Simulation summary

We ran r²SCAN with HSE06 band edges on the cobalt interstitial in cubic BAs (No. 216) (chemical potentials referenced to the elemental phases) (remark: a lower state may be missing; not checked against measurements) and found that its formation energy with Fermi level in mid gap is 3.21 eV and its most stable charge with Fermi level in mid gap is 1 e. We ran HISS on low-density amorphous InGaZnO<sub>4</sub> (5.24 g/cm³) containing one interstitial O<sub>2</sub> molecule (adjacent to a void, where the charge 0 state is a triplet O<sub>2</sub> molecule with no metal bound to either O, Fermi energy at the conduction band edge, relative to gaseous O<sub>2</sub>) (remark: a learned potential made the glass; not checked against measurements, and a related check on crystals missed; without dispersion; one site in one model) and found that its formation energy (charge 0) is 0.25 eV, its formation energy (charge -1) is -0.22 eV and its formation energy (charge -2) is -0.70 eV. When the gas-phase reaction cyclo[CH(SiH3)CHCHCHCH] → CpH + SiH2 is calculated with CCSD(T)//PBE0-D3(BJ) (remark: the same calculation in ωB97M-V missed its lab check on main-group barriers), the activation enthalpy at 298 K (one step) is 281.9 kJ/mol. When InAs (F-43m) with C on 3.7% of the As sites (6.6×10²⁰ cm⁻³) (periodic array of neutral dopants, at the undoped r2SCAN+rVV10 lattice, no spin-orbit coupling) is calculated with HSE06 on r²SCAN geometries (remark: not checked against measurements), the dopant scattering potential for holes (rms matrix element times cell volume, between states 0.60 Å⁻¹ apart and 0.28 eV from the band edge) is 5 eV Å³. When the second transition state in the aqueous oxidation of the Si-Si bond of SiH2(OH)-SiH2F (a cluster model of silicon) by HO2⁻ (3 further explicit waters, etchant at 1 mol/L, multistep oxidation; at this point: Si-O forms, Si-Si breaks, O-O breaks and 3 H transfers) is calculated with ωB97M-V/SMD//B3LYP-D4, the Si-Si Wiberg bond order (bond to the leaving group) is 0.74, the intrinsic atomic orbital charge on the central Si is 0.75 e, the intrinsic atomic orbital charge on the leaving Si is 1.01 e and the Si-O Wiberg bond order (forming bond) is 0.11. When the reaction Al-O + H2O → Al-OH + H-O of one molecule with one Al-O bond in amorphous Zr2Al2O7 (at one 1.79 Å bond picked for a low product, with the attacked Al bonded to 4 O, and the leaving O to 2 Al and 1 Zr at angles of 112° and 135° to the bond) is calculated with PBE0-D3(BJ) on r²SCAN+rVV10 geometries (remark: the same calculation in r2SCAN+rVV10 missed its lab check on reaction energies; a learned potential made the glass; other bonds change too; the search is unsure in glasses with a metal; the molecule falls apart with no barrier; the attacked bond doesn't fully break), the reaction energy (from the free gas and the empty glass, negative if favourable) is -0.94 eV. When the reaction PH3(g) → PH2* + H* (dissociative adsorption) at the two atoms of one dimer (bare Si and bare Si) on clean Si(001)-(2×1) with one Ge atom in the nearest equivalent top-layer site not bonded to the reaction site (2.36 nm² slab cell) is calculated with transition-state theory on HSE06-D3(BJ)//r²SCAN+rVV10 (remark: r2SCAN+rVV10 missed its lab check on barriers), the log10 of the rate of crossing the barrier in s⁻¹ (from the gas at 1 Torr, per free site, 1000 °C) is 4.7. We ran transition-state theory on PBEsol on a single Rh adatom on Rh(111) with a 3:1 Rh:Pb mixed surface layer (remark: not checked against measurements; the added element's arrangement is assumed; the prefactor is assumed, and may be tenfold off) and found that its rate per path of exchange with a surface atom (25 °C) is 1.1e-07 s⁻¹, its rate per path of exchange with a surface atom (100 °C) is 0.00069 s⁻¹, its rate per path of exchange with a surface atom (250 °C) is 15 s⁻¹ and its rate per path of exchange with a surface atom (400 °C) is 3700 s⁻¹.